Calculated properties

| Crystal | Symmetry | Method | Remark | Heat of formation [eV/atom] |
|---|---|---|---|---|
| LaPtBN | P4/nmm | DFT (PBEsol) | - | -1.19 |
| Ag2ZnGeTe4 | I-4 | BEEF-vdW | - | -0.18 |
| Ca3Ag2Cu | Cmmm | DFT (r2SCAN) | - | -0.18 |
| Cd2Mg2SeTe3 | R3m | SCAN | doubtful: it includes the strain energy of another functional's geometry | -0.81 |
| Zn3AsBr3 | Pm | r²SCAN+rVV10 | doubtful: it includes the strain energy of another functional's geometry | -0.85 |
| Rb2AsPS4 | P1 | MS2 | doubtful: it includes the strain energy of another functional's geometry | -0.71 |
| GeSi3O8 | Pmmm | MS-B86bl | - | -2.25 |
| Cs3Rb3H3BrCl2 | Cm | vdW-DF3-opt1 | - | -1.19 |